8-formula-unit perovskite CaTiO3 cell containing 2 Y in place of Ca and 1 vacant Ca site, cell relaxed to zero stress, most favorable configuration found, in space group Pm, pseudocubic coordinate system with a ≤ b ≤ c; PBEsol on r2SCAN+rVV10 geometries (remark: not checked against measurements); average BEC of Y along a: 3.91 e; average Born effective charge of Y along the b axis: 3.65 e; average Born effective charge of Y along the c axis: 3.90 e; average BEC of Ca along a: 2.39 e; average Born effective charge of Ca along the b axis: 2.43 e; average Born effective charge of Ca along the c axis: 2.50 e